Computed values

AlTaO4 (aluminum tantalum oxide) [C2/m], Al self-interstitial
functional: r2SCAN with HSE06 band edges
zero phonon line (hole capture at charge +2): 3.15 eV
relaxation energy (hole capture at charge +2): 1.10 eV
mean phonon energy (hole capture at charge +2): 65 meV
classical barrier to nonradiative capture (hole capture at charge +2): 0.95 eV
emission peak if radiative (hole capture at charge +2): 2.05 eV
emission width at 300 K (hole capture at charge +2): 0.68 eV

Hf2CN4 [P-3m1], interstitial Cu atom
functional: r2SCAN with HSE06 band edges
zero phonon line (hole capture at charge -1): 2.18 eV
relaxation energy (hole capture at charge -1): 0.87 eV
emission peak if radiative (hole capture at charge -1): 1.31 eV
emission width at 300 K (hole capture at charge -1): 0.64 eV

AlN (aluminum nitride), Pt at the Al position
functional: r2SCAN with HSE06 band edges
zero phonon line (hole capture at charge -1): 3.04 eV
relaxation energy (hole capture at charge -1): 0.67 eV
mean phonon energy (hole capture at charge -1): 66 meV
lower bound on the Huang Rhys factor (hole capture at charge -1): 10.2
classical barrier to nonradiative capture (hole capture at charge -1): 2.11 eV
emission peak if radiative (hole capture at charge -1): 2.37 eV

HfS2 (hafnium sulfide) [R-3m], vacancy on the S sublattice, 6c (0, 0, 0.21)
functional: r2SCAN+rVV10 with HSE06 band edges
remark: further charges may be stable
zero phonon line (hole capture at charge +1): 1.46 eV
relaxation energy (hole capture at charge +1): 0.20 eV
emission peak if radiative (hole capture at charge +1): 1.25 eV
emission width at 300 K (hole capture at charge +1): 0.24 eV